crystal	system	method	remark	result
bare (0001) surface of α-Al2O3	Cl atom (in CH3Cl2Si; bonded to Si) of reacted SiMeCl3 (split into CH3Cl2Si (on Al and O) and Cl (on Al)), coverage = 0.73/nm2	r²SCAN ΔSCF on r²SCAN+rVV10 geometries	not checked against measurements; other products may be lower	core-level Cl 2p3/2 binding-energy shift (relative to Cl bonded to Si in gaseous SiMeCl3) -1.36 eV; initial-state part of the Cl 2p3/2 shift (relative to Cl bonded to Si in gaseous SiMeCl3) -0.43 eV; final-state (screening) part of the Cl 2p3/2 shift (relative to Cl bonded to Si in gaseous SiMeCl3) -0.93 eV
amorphous ternary oxide containing indium and gallium in a mole ratio of 3 to 1	O atom (bonded to 3 In and 1 Ga at 1.86 to 2.55 Å), quenched structure 3, no defects	HSE06 on r²SCAN geometries	such values missed their lab check; a learned potential made the glass	¹⁷O QCC (C_Q) -2.85 MHz
O-adsorbed TiN(100) (θ = 11.2 O/nm², initially adsorbate-free surface)	reaction O(g) → O(surface), surface unit cell of 0.71 nm²	RPBE//r²SCAN+rVV10	not checked against measurements; a rebuilt layer, which a real surface needn't reach; the slab may be too thin	mean ΔE_rxn from zero up to this coverage -5.72 eV
unsupported 2-cation-layer (111) slab cleaved from ferroelectric o-ZrO2 (Pca21)	c as the polar axis, unpassivated	one-shot HSE06 on r²SCAN+rVV10 orbitals and geometries	not checked against measurements; includes the effect of the field from its faces' net charge	surface excess energy per unit area relative to the parent crystal, averaged over both sides 1.132 J/m²; energy measured from that of the bulk P21/c monoclinic structure 870.5 meV per cation
C + Hf system (two neutral atoms in free space)	zero of energy at infinitely separated atoms, lowest electronic state obtained	scalar-relativistic Hartree-Fock	not checked against measurements	interatomic potential at 0.2 Å 6927.4 eV; interatomic potential at 0.25 Å 4203.6 eV; interatomic potential at 0.3 Å 2736.0 eV; interatomic potential at 0.35 Å 1848.9 eV; interatomic potential at 0.4 Å 1279.5 eV; interatomic potential at 0.45 Å 907.4 eV
SiH2I2* ⟶ SiHI2* + H* at the Si-terminated (011) facet of IrSi (lattice constants b < a < c)	-	optB88-vdW//rev-vdW-DF2	the same calculation in rev-vdW-DF2 missed its lab check; it probably has a faster way to split	intrinsic activation energy of the surface step, from the adsorbed reactant 0.07 eV; ETS relative to the gas-phase reactant -0.72 eV
reaction IrF* → Ir* + F* on Ir(211) precovered with 7.3 CO per nm²	1.09 nm² surface supercell	rev-vdW-DF2	this method missed its lab check on clean surfaces' barriers; the layer rearranges into a higher form than its reference, and a lower one may exist; the layer has a lower arrangement that the search missed	intrinsic activation energy of the surface step, from the adsorbed reactant 0.83 eV
*CH2CHCH2O → *CH2CHCH2 + *O over Cu(111)	-	RPBE//rev-vdW-DF2	-	intrinsic activation energy of the surface step, from the adsorbed reactant 0.71 eV
non-crystalline HfO2 layer over a non-crystalline Al2O3 underlayer	Hf atom (bonded to 6 O at 2.02 to 2.54 Å; 2.1 Å from the defect's centre; 4.7 Å into the amorphous HfO2 from the interface) at an O vacancy (charge +1; spin moment 1 μB; 3.1 Å into the amorphous HfO2 from the interface) in a stack	PBEsol ΔSCF on HSE06 geometries	atoms' shifts narrowly missed their lab check; one small model of the interface; includes a move of the unpaired electrons, which photoemission may not show; the frozen core made Hf's shifts 21% too large in test molecules	final-state contribution to the Hf 4f core-level shift relative to the same atom without the defect -0.28 eV
three-coordinated Si defect (2 × Si, 1 × O neighbors) near the interface of Si(001) with a SiO2/Hf0.5Zr0.5O2 stack, SiO2 next to the Si	depth 0.5 Å in the Si, lower (001) face against SiO2, interface 4	HISS	one site in one model; one charge is only metastable; the same calculation in HSE06 failed its lab check	Et − Ev (0/-1), Si 1.45 eV
electron-impact dissociative attachment of BiI3 gas forming BiI2 and I⁻	-	CCSD(T)//ωB97X-D3(BJ)	not checked against measurements	thermodynamic threshold energy at 0 K -1.12 eV
gas-phase reaction Fe(triaz)3 → Fe(triaz)2 + triaz	triaz: 1,3-diisopropyltriazenido	a collision-limit estimate on ωB97M(2)//PBE0-D3(BJ)	not checked against measurements; the functionals disagree widely; far from the other functionals; a ground state's spin is unsure	maximum possible log10 k∞ at 200 °C, k∞ in s⁻¹ -4.3; maximum possible log10 k∞ at 300 °C, k∞ in s⁻¹ 0.8; maximum possible log10 k∞ at 400 °C, k∞ in s⁻¹ 4.4